DFT results

ReGa31Sb24As8 [Cm] was studied in r²SCAN+rVV10, where its bulk modulus B equals 60 GPa.

ScHf2N3 [P-3m1] was studied in r²SCAN+rVV10, where its bulk modulus B equals 261 GPa.